Compound, Space group, System, Functional, Remark, Result
low-cristobalite SiO2(101) with 4.9 single silanol groups per square nanometre, -, "reaction O-H* + CoCp2 → O-Co(C5H5)* + CpH (first ligand exchange), in-plane supercell area 1.63 nm²", RPBE//r2SCAN+rVV10, r2SCAN+rVV10 missed its lab check on barriers; a higher saddle may lie on the way; a spin crossing wasn't calculated, transition-state energy relative to the adsorbed state 1.37 eV; relative energy of the transition state (zero = separated reactants) 1.64 eV; activation energy of the reverse reaction starting from the adsorbed products 0.82 eV
Mo, Im-3m, "kink in the step along [001] on the (110) surface, unreconstructed, from the vicinal (14 7 -1) surface with kinks 10.9 Å apart and terraces 6.6 Å wide", GGA-PBEsol, -, decrease in kink formation energy upon structural relaxation 52 meV; additional missing neighbours per kink compared with the unkinked step (within 3.25 Å) 1